MoIr5Al4 [P4/mmm] by PET-OMAD-S (machine-learned potential) -> lowest optical-branch frequency at the BZ center (negative for an imaginary mode) 61.30 cm^-1
ScMo2Al4 [I4/mmm] by DFT (r2SCAN) -> DOS near EF (about ±0.2 eV) 0.458 states/eV per atom
SrCuGe3 [I4mm] by r²SCAN+rVV10 -> atomic volume 19.7 Å³ per atom
GaAuBi2 [R3m], pressure: 1.5 GPa by DFT-PBEsol -> lowest optical-branch frequency at the BZ center (negative for an imaginary mode) 20.28 cm^-1
Hf2TaC2N [I4mm] by DFT (r2SCAN) -> enthalpy of formation -1.28 eV/atom
discandium carbide [R-3m] by MS0 -> enthalpy of formation -0.53 eV/atom
NiAu2CuSn2 [Immm], +0.75% [001] uniaxial strain by OFR2 -> DOS near EF (about ±0.2 eV) 0.435 states/eV per atom
Sc3GeSe2 [Immm] by rSCAN -> enthalpy of formation -1.62 eV/atom
AlAsO4 [P3121] by DFT (r2SCAN) (remark: without LO-TO splitting) -> ω_max(Γ) 1027 cm^-1
Pb3HgTe4 [R3m], on the lattice of Cd3HgTe4 by AM05 (remark: doubtful) -> DOS near EF (about ±0.2 eV) 0.302 states/eV per atom
RhAl3 [Cmcm] by BEEF-vdW -> DOS near EF (about ±0.2 eV) 0.383 states/eV per atom
NaBeAs [P4/nmm] by PET-OMat-S+D3(BJ) (machine-learned potential) -> G_Hill 34.58 GPa, polycrystalline Young's modulus (Hill) 84.66 GPa, relative energy E_rel (reference: P63/mmc structure) -13.09 meV atom⁻¹, νH 0.224, longitudinal sound velocity vl (polycrystalline) 5.203 km/s, S-wave velocity of the polycrystalline material 3.103 km/s
ordered Ga0.25Sc0.25In0.5N [Cm], +2% (100) biaxial strain by DD-r²SCANH -> calculated energy gap 2.09 eV
ordered Hf0.5Zr0.5Se2 [C2/m] by r²SCAN+rVV10 -> enthalpy of formation -1.56 eV/atom
Ti3Au2NiInAl2 [Amm2] by optPBE-vdW -> atomic volume 16.7 Å³ per atom
trititanium tetranitride [R-3m], in the unit cell of Hf3N4 by PET-OMAD-S (machine-learned potential) (remark: without LO-TO splitting) -> ω_max(Γ) 561 cm^-1
Y2TeSeF2 [C2/m] by DFT (r2SCAN) -> atomic volume 22.8 Å³ per atom
Al4NPAs2 [Pm] by DFT-PBEsol -> enthalpy of formation -0.54 eV/atom
BaMgPdCd [R3m] by MACE-MPA-0 (machine-learned potential) (remark: without LO-TO splitting) -> ω_max(Γ) 228 cm^-1
SiTe2F5 [C2/m] by r²SCAN+D3(BJ) (remark: doubtful) -> lattice parameter a 12.05 Å
AgYTe2 [R3m] by r²SCAN+SOC -> calculated energy gap 0.68 eV
SrPbCu2P2 [P-3m1], in the unit cell of SrPbCu2As2 by hybrid DFT (HSE06) (remark: doubtful) -> calculated min. direct gap 1.015 eV
Cu7Ga [Fm-3m] by PET-OMat-S (machine-learned potential) (remark: without LO-TO splitting) -> ω_max(Γ) 241 cm^-1
stannite Ag2CoSnS4, -1.6% (100) biaxial strain by vdW-DF -> highest spin moment of any atom 2.240 Bohr magnetons
TaMoSi [P-62m] by hybrid DFT (HSE06) -> elastic stiffness constant C33 388.0 GPa, elastic stiffness constant C44 160.5 GPa, νH 0.266, longitudinal sound velocity vl (polycrystalline) 6.268 km/s, S-wave velocity of the polycrystalline material 3.540 km/s, elastic Debye temperature θD 474.2 K
Co2In3 [P-3m1] by PBEsol+DMFT -> largest persistent d-electron local moment in the paramagnet 0.402 Bohr magnetons, largest instantaneous d-electron local moment 1.431 Bohr magnetons, m*/m_band 1.676
Li2PbGeCl6 [R3] by HISS -> elastic stiffness constant C13 5.20 GPa, elastic stiffness constant C33 19.40 GPa, elastic stiffness constant C44 5.48 GPa, νH 0.290, longitudinal sound velocity vl (polycrystalline) 2.556 km/s, S-wave velocity of the polycrystalline material 1.391 km/s
Sn3Ge4C [P3m1], +1% [0001] uniaxial strain by DFT (r2SCAN) -> average lateral strain -0.164 %
ordered LuHf0.5Zr0.5NO2 [C2] by MACE-MPA-0+D3(BJ) (machine-learned potential) (remark: without LO-TO splitting) -> ω_max(Γ) 820 cm^-1
V3Cu [Cmmm] by DFT (LDA) -> lowest optical-branch frequency at the BZ center (negative for an imaginary mode) 99.89 cm^-1
ordered Ta0.5Nb0.5CuSi2 [P4mm] by PET-OMAD-S (machine-learned potential) -> atomic volume 13.8 Å³ per atom
cadmium monosulfide [P3221] by B3LYP -> calculated min. direct gap 2.446 eV; vs observed: CdS (P63mc): band gap 2.4 eV (bulk)